Calculated properties

| Crystal | Theory | Remark | Result |
|---|---|---|---|
| Si0.5625Ge0.4375/Ge on Si0.25Ge0.75(001) | HSE06 + SOC | - | conduction band offset Ec(Ge) − Ec(Si0.5625Ge0.4375) 0.352 eV; valence band offset Ev(Si0.5625Ge0.4375) − Ev(Ge) -0.447 eV; calculated band gap of Si0.5625Ge0.4375 0.798 eV; calculated band gap of Ge 0.704 eV |
| SnO2(101) covered by SrGa4O7(100) | r2SCAN+rVV10 with HSE06 band edges | - | valence band offset Ev(SrGa4O7) − Ev(SnO2) 0.440 eV; conduction band offset Ec(SrGa4O7) − Ec(SnO2) 1.96 eV |
| YNi2(110)/KTbS2(10-14) junction | r2SCAN+rVV10 | this method failed a lab check: work of separation | ideal work of separation (W_sep) 1.37 J/m² |
| Mg0.25Cd0.75Se/Mg0.8125Cd0.1875Se heterostructure, (001) orientation, at the in-plane lattice constant of ZnTe | HSE06 + SOC | - | conduction band offset Ec(Cd0.1875Mg0.8125Se) − Ec(Cd0.75Mg0.25Se) 0.692 eV; valence band offset Ev(Cd0.75Mg0.25Se) − Ev(Cd0.1875Mg0.8125Se) 0.375 eV; calculated band gap of Mg0.25Cd0.75Se 1.84 eV; calculated band gap of Mg0.8125Cd0.1875Se 2.91 eV |